DFT results

Compound  Space group  Theory  Remark  Result
Co4Ag3Pd  R-3m  EAM (force field)  doubtful: the cell and its end members may not have kept one structure  energy of mixing from CoAg and CoPd in the R-3m structure 17.11 meV/atom
MgZnO2  P3m1  PET-MAD-S 1.6 (machine-learned potential)  -  volume 11.8 Å³ per atom